First-principles data

When Fe₂CaBa₃O₉ in P6₃/mmc (at 600 K) is calculated with r²SCAN+U, the phonon frequency at 50% of cumulative κ_lat (grain size 100 nm) is 65 cm-1 and the phonon frequency at 90% of cumulative κ_lat (grain size 100 nm) is 322 cm-1.
When PtMgLa₂O₆ in P2₁/c is calculated with DFT-r2SCAN, the ion-clamped dielectric constant is 5.03, the ionic part of the relative permittivity is 13.9, the refractive index n is 2.24, the birefringence is 0.030, the below-bandgap Fresnel reflectance is 0.147 and the optical polarizability is 17.1 Å³ per formula unit.
When C2H9NO6P2 in P-1 is calculated with r²SCAN+rVV10 (remark: has imaginary modes), the phonon ω_min (imaginary modes negative) is -737 cm-1, the frequency of the highest phonon mode is 3417 cm-1 and the highest LO phonon frequency at Γ is 3417 cm-1.
We ran DFT-r2SCAN on cubic barium stannate (at 600 K) and found that its force from third-order IFCs as % of that from second-order IFCs at classical thermal displacements is 21, its percent 4-phonon contribution to τ⁻¹ of heat-carrying phonons is 20 and its percent of lattice heat conduction due to interband phonon tunneling is 10.